First-principles data

crystal & space group & system & functional & result \\
\hline
Ga$_{2}$GeTe & #122 & temperature: 300, grain: 20, mass of: Te, mass: 72.6 & Boltzmann equation in r2SCAN, with Te's mass set to 72.6 & share of κ$_{lat}$ due to interband phonon tunnelling at 300 K (r2SCAN, Boltzmann equation, mass substitution on one element) 1.70 %; 4-phonon to total scattering rate ratio τ$_{4ph}$⁻¹/τ$_{tot}$⁻¹ for heat-carrying modes with one element's mass rescaled (phonon BTE, r2SCAN, 300 K) 10.1 %; phonon mean free path at 50% cumulative lattice thermal conductivity at 300 K (BTE, r2SCAN, one element's mass changed) 112.1 nm; lattice thermal conductivity along the a axis at 300 K from the Boltzmann transport equation in r2SCAN with the atomic mass of one element changed 10.94 W m⁻¹ K⁻¹; r2SCAN lattice thermal conductivity κ$_{lat}$ in the b direction at 300 K from the Boltzmann transport equation with one element's mass altered 10.94 W m⁻¹ K⁻¹; lattice thermal conductivity along the c axis at 300 K (BTE, r2SCAN, one element's mass modified) 10.03 W m⁻¹ K⁻¹ \\
HfNbN$_{2}$ & #123 & - & r²SCAN & CIELAB a* − b* -10.3 \\
MnSn4 & I4/mmm & - & r2SCAN+rVV10, for the best-conducting or the mean polarisation & lowest plasmon energy ħω_p (highest-conductivity or averaged polarization) 13.87 eV \\
Sr$_{3}$ScB$_{3}$O$_{9}$ & #148 & temperature: 300 & Boltzmann equation in PET-MAD, on a structure that the potential relaxed and DFT didn't & ratio of coherences' conductivity κ$_{C}$ to total lattice thermal conductivity at 300 K (Boltzmann equation, machine-learned force field) 23.54 %; proportion of heat-carrying phonon scattering due to 4-phonon interactions at 300 K (Peierls-Boltzmann equation, machine-learning force field) 4.5 %; Λ$_{50}$ at 300 K (phonon BTE, MLIP) 13.3 nm; a-axis lattice thermal conductivity at 300 K (BTE, machine-learned potential) 1.68 W m⁻¹ K⁻¹; κ$_{L}$ along b at 300 K (BTE, MLIP) 1.68 W m⁻¹ K⁻¹; c-axis phonon thermal conductivity κ$_{ph}$ at T = 300 K (Boltzmann transport equation, MLFF) 2.19 W m⁻¹ K⁻¹ \\